Calculated properties

[r2SCANh] ordered Bi2S0.5TeSe1.5 in No. 8 (remark: doubtful: it includes the strain energy of another functional's geometry): energy of mixing from Bi4STe5 and Bi4SSe5 in the Cm structure = 12.56 meV/atom